Task: estimate the r²SCAN result for orthorhombic NaBaLaWO6 in Pnnn.
Answer: magnetic moment 0.00 μB/atom

Task: estimate the r²SCAN result for orthorhombic La-Pt-Al compound LaPtAl in Pnma.
Answer: mean energy of a set of vacancies 1.35 eV

Q: What does r²SCAN give for tetragonal CaUB4C4 in P4/mnc?
A: The largest atomic moment is 2.27 μB, the magnetisation is 0.00 T, the size of the spin polarisation at Fermi level is 0.00 % and the lead of parallel spins over the best other order is -59 meV per magnetic atom.

Q: What does r²SCAN give for the (10-14) surface of NaBiS2 in R-3m?
A: The surface energy is 0.28 J/m2.

Q: What does r²SCAN give for triclinic NaLa(O2)2 in P-1?
A: The formation energy is -1.95 eV/atom.

Q: What does r²SCAN give for orthorhombic Zr12Si8SeS3 in Pmm2?
A: The computed band gap is 0.00 eV.

Task: estimate the HSE result for monoclinic TiV2O7 (titanium vanadium oxide) in C2/m.
Answer: computed least direct gap 2.70 eV

Task: estimate the r²SCAN result for orthorhombic La-Pb-Sn compound La2Pb5Sn3 in Cmmm.
Answer: shear modulus 17 GPa and Young's modulus 44 GPa

Task: estimate the r2SCAN+U+rVV10 result for trigonal MnCrTiO7 (manganese chromium titanium oxide) in P-3.
Answer: volume 11.4 Å³/atom

Task: estimate the r²SCAN result for the (02-21) facet of rhombohedral SrLaAlZrO6 in R3.
Answer: surface energy 1.28 J/m2

Q: What does r2SCAN+U give for cubic CsRb3V4F12 (cesium rubidium vanadium fluoride) in Im-3m?
A: The bulk modulus is 74 GPa.

Q: What does r²SCAN give for the (104) facet of tetragonal SmRh2Si2 (samarium rhodium silicide) in I4/mmm?
A: The surface energy is 1.73 J/m2.

Task: estimate the r²SCAN result for monoclinic Ca2CrTc2O12 (calcium chromium technetium oxide) in P2_1.
Answer: magnetic moment 0.00 μB/atom

Q: What does r²SCAN give for tetragonal V8GeSi8As7 in P4mm?
A: The formation energy is -0.44 eV/atom.

Task: estimate the r²SCAN result for the (011) facet of monoclinic CaCu5V2O12 (calcium copper vanadium oxide) in C2.
Answer: surface energy 0.85 J/m2

Q: What does r²SCAN give for monoclinic Cs2Cd2O3 (cesium cadmium oxide) in P2_1/m?
A: The volume is 22.0 Å³/atom.

Q: What does HSE give for trigonal Sn2NbVB4O6N4 in P312?
A: The computed least direct gap is 2.58 eV and the computed band gap with spin-orbit coupling is 2.52 eV.

Q: What does r2SCAN+U give for monoclinic HgMnTe3O12 in P2/c (remark: the magnetic order is undecided)?
A: The magnetic moment is 0.18 μB/atom.

Task: estimate the r²SCAN result for tetragonal TiFeCo2Sb2 (titanium iron cobalt antimonide) in P-4m2.
Answer: shear modulus 68 GPa and Young's modulus 175 GPa

Task: estimate the HSE result for triclinic Ba7Cu8PtSi16O48 in P1 (remark: the magnetic order is undecided).
Answer: largest atomic moment 0.75 μB, magnetisation 0.02 T and lead of parallel spins over the best other order -3 meV per magnetic atom

Task: estimate the r2SCANh result for triclinic PdGe11O24 in P1.
Answer: volume 9.1 Å³/atom

Task: estimate the r2SCAN+rVV10 result for CsCu2NbS4 in P2221.
Answer: magnetic moment 0.00 μB/atom

Task: estimate the r²SCAN result for monoclinic NaScHfSe4 (sodium scandium hafnium selenide) in P2_1/m.
Answer: shear modulus 17 GPa and Young's modulus 44 GPa

Q: What does HSE give for monoclinic Mg20PdZr9O40 (magnesium palladium zirconium oxide) in C2/m?
A: The computed band gap with spin-orbit coupling is 3.61 eV.

Task: estimate the a search for hops corrected in HSE06 (with a learned potential, which alone relaxed some or all structures) result for cubic Sr2ScAsO6 in Fm-3m (ion: H, by: interstitial, directions: 3).
Answer: migration barrier for interstitial H in all three directions, by HSE06 0.48 eV

Q: What does r²SCAN give for tetragonal Ti4WGe3 (titanium tungsten germanide) in I4/mcm?
A: The shear modulus is 87 GPa and the Young's modulus is 222 GPa.

Task: estimate the GGA-PBEsol result for monoclinic Ba2Y2(CN2)5 in C2/m.
Answer: density 3.80 g/cm³ and energy above competing phases 32 meV/atom

Task: estimate the r2SCAN+rVV10 result for rhombohedral Ti3C2O2 in R-3m.
Answer: shear modulus 62 GPa and Young's modulus 157 GPa

Task: estimate the r²SCAN result for rhombohedral RbInO2 (rubidium indium oxide) in R-3m.
Answer: volume 15.5 Å³/atom

Q: What does r²SCAN give for orthorhombic W-Ni-Pt compound WNiPt in Pmmn?
A: The formation energy is -0.17 eV/atom.

Q: What does r2SCAN+rVV10 give for monoclinic Ga2S3 in Cc?
A: The hole self-trapping energy is 0.07 eV and the depth of the self-trapped hole's level is 0.60 eV.

Q: What does r²SCAN give for ReRh in Pmma?
A: The volume is 14.1 Å³/atom.